CaZn2AlSi (space group I-4m2, No. 119) | DFT (PBEsol) | formation energy -0.29 eV per atom
Hf4NiSi (space group P4/mcc) | DFT (PBEsol) | formation energy -0.54 eV per atom
NiPd3Ti4 (space group Cm) | DFT (PBEsol) | formation energy -0.51 eV per atom
MgHgS2 (space group Pna21) | r2SCAN meta-GGA | formation energy -0.94 eV per atom
Nb2S3 (space group C2/m, No. 12) | r2SCAN meta-GGA (remark: doubtful: it includes the strain energy of another functional's geometry) | formation energy -1.26 eV per atom
CaMgYZn (space group F-43m) | r2SCAN meta-GGA | formation energy -0.15 eV per atom
W4SeS2Te5 (space group Cm) | optPBE-vdW (remark: doubtful: it includes the strain energy of another functional's geometry) | formation energy -0.28 eV per atom
NbV3Mo2Si2 (space group Pmm2, No. 25) | PET-OMat-S (machine-learned potential) | formation energy -0.40 eV per atom
Al4In2PSb5 (space group Aem2, No. 39) | AM05 (remark: doubtful: it includes the strain energy of another functional's geometry) | formation energy -0.13 eV per atom
SrMgGa4 (space group P6/mmm) | SevenNet-0 (machine-learned potential) | formation energy -0.33 eV per atom
Zr3NbTe8 (space group R-3m, No. 166), free-standing 2D crystal, 1 layer | PET-OMat-S (machine-learned potential) (remark: doubtful: it includes the strain energy of another functional's geometry) | formation energy -0.76 eV per atom
Ba5As2 (space group C2/c, No. 15) | r2SCAN meta-GGA | formation energy -0.90 eV per atom